compound, case, theory, remark, result
amorphous In-Ga oxide (In:Ga = 1:5), "Ga atom (bonded to 5 O at 1.82 to 2.13 Å), defect-free, quenched sample 5", DFT-r2SCAN, such values missed their lab check; a learned potential made the glass, C_Q (e²qQ/h) of ⁷¹Ga -20.2 MHz; electric field gradient asymmetry parameter 0.16
amorphous Ga-Zn oxide (Ga:Zn = 5:1), "Ga atom (bonded to 4 O at 1.78 to 1.90 Å), defect-free, quenched sample 3", DFT-r2SCAN, such values missed their lab check; a learned potential made the glass, C_Q (e²qQ/h) of ⁷¹Ga -22.5 MHz; electric field gradient asymmetry parameter 0.69
amorphous-phase Ga2O3, "Ga atom (bonded to 4 O; 3.40 Å from the defect) at interstitial H (charge -1; as a hydroxyl; nearest metals Ga at 2.4 Å, Ga at 2.5 Å, Ga at 2.8 Å, Ga at 3.0 Å and Ga at 3.0 Å)", HSE06 on r2SCAN geometries, such values missed their lab check; a learned potential made the glass; metals trap two of the electrons; includes a lasting rearrangement of the glass, C_Q (e²qQ/h) of ⁷¹Ga -20.9 MHz
"amorphous multicomponent oxide with In, Ga and Zn cations in a mole ratio of 1:4:1", "Ga atom (with a share of the trapped electrons; neighbours O at 1.88, 1.90 and 1.91 Å; nearest metal Ga at 2.44 Å; 2.62 Å from the defect) at an O vacancy holding one H (charge -1; as H on metal; the missing O was bonded to 1 In, 2 Ga and 1 Zn; nearest metals Ga at 1.7 Å, Zn at 2.1 Å, In at 2.3 Å, Ga at 2.6 Å and Ga at 3.4 Å)", LAK on r2SCAN geometries, "such values missed their lab check; a learned potential made the glass; metals trap two of the electrons, and in HSE06 such forms are almost never as stable as charge +1; includes a lasting rearrangement of the glass", C_Q (e²qQ/h) of ⁷¹Ga -17.6 MHz; electric field gradient asymmetry parameter 0.80
"amorphous multicomponent oxide with In, Ga and Zn cations in a mole ratio of 2:3:1", "Ga atom (bonded to 5 O; 2.64 Å from the defect) at an O vacancy holding two H (charge +2; as one H on metal and a hydroxyl; the missing O was bonded to 2 In and 2 Ga; nearest metals Ga at 1.9 Å, Ga at 2.4 Å, In at 2.5 Å, In at 3.0 Å and In at 3.4 Å)", LAK on r2SCAN geometries, such values missed their lab check; a learned potential made the glass, C_Q (e²qQ/h) of ⁷¹Ga 17.4 MHz
a-InGaO (In:Ga = 1:2), "Ga atom (bonded to 4 O at 1.83 to 1.87 Å) (the higher in coupling of 2 such), sample 6, generated by quenching, no defect introduced", DFT-r2SCAN, such values missed their lab check; a learned potential made the glass, C_Q (e²qQ/h) of ⁷¹Ga 15.3 MHz; electric field gradient asymmetry parameter 0.43